First-principles data

* Cu₂Tl₂STe in Amm2: HSE calculated energy band gap 0.90 eV
* ZnGa2Po4 in Aem2: SOGGA calculated energy band gap 0.00 eV
* Hf4Ti2SiGe3 in Amm2, +2.4% uniaxial strain along [100]: r²SCAN calculated energy band gap 0.00 eV
* Bi₂CdS₄ in C2/m: GGA-PBEsol calculated energy band gap 1.22 eV
* C₂₈H₂₂O₂S₄ in P2₁/c: LDA calculated energy band gap 1.02 eV
* Cd₂Zn₂SSe₃ in P-42₁m, using the Mg₂Zn₂SSe₃ cell parameters: GGA-PBEsol calculated energy band gap 0.99 eV
* PtFe₇ in I4/mmm: HSE12s calculated energy band gap 0.00 eV
* Ni₉Fe₂Si in P4/mmm: HSE calculated energy band gap 0.00 eV
* Ag2PbTe3 in Cmc21, on the lattice of Ag2GeTe3: HSE calculated energy band gap 0.00 eV
* Sn₄CoMn₃Y₂ in P-4m2: r²SCAN calculated energy band gap 0.00 eV
* Mo2ZrTiSi4 in Pm: GGA-PBEsol calculated energy band gap 0.00 eV
* Al3B4N7 in R3m, -0.5% uniaxial strain along [11-20]: LDA calculated energy band gap 3.03 eV